Calculated properties

formula; symmetry; theory; result
tetragonal Sc2VNi9; P4/mmm; r2SCAN; "Sc 3d partial density of states at the Fermi level per eV per Sc atom 0.064; V 3d partial density of states at the Fermi level per eV per V atom 0.27; Ni 3d partial density of states at the Fermi level per eV per Ni atom 0.43"
Pt7Sn; Fm-3m; r2SCAN; "Pt 5d partial density of states at the Fermi level per eV per Pt atom 1.26; Sn 5s partial density of states at the Fermi level per eV per Sn atom 0.13; Sn 5p partial density of states at the Fermi level per eV per Sn atom 0.071"